crystal & space group & system & functional & remark & VBM depth below vacuum [eV] \\
\hline
WMoS4 & Pmmn & sheet, 1 layer & PBE+D3(BJ) & - & 5.78 \\
silver gallium telluride AgGaTe2 & I-42d & (110) face, film thickness 6.7 Å & HSE06 & - & 5.77 \\
BiS3Sb & R3m & atomically thin sheet, 3-layer & PBE+D3(BJ) & doubtful & 5.71 \\
cadmium chloride CdCl2 & - & atomically thin sheet & HSE06 & - & 8.90 \\